r²SCAN+rVV10 gives Pt2Se5Te3Zr2 (Pm) a formation energy of -0.9 eV/atom.
MS-PBEl gives the (11-20) surface of ZrCo2P2 (P-3m1) (7.3 Å film) a work function φ of 4.2 eV.